## single W adatom on 1 ML pseudomorphic Ir/Rh(111)
PBEsol results
remark: the added element's arrangement is assumed
nearest Ir neighbor distance in the transition-state geometry of the most favorable hop: 2.29 Å
transition-state height above the clean surface's topmost atom, for the lowest-barrier hop: 1.74 Å
Bader charge at the saddle point for the most favorable hop: 0.80 e
abs(μ_spin) on the adatom (Hirshfeld, easiest-hop saddle): 0.00 μB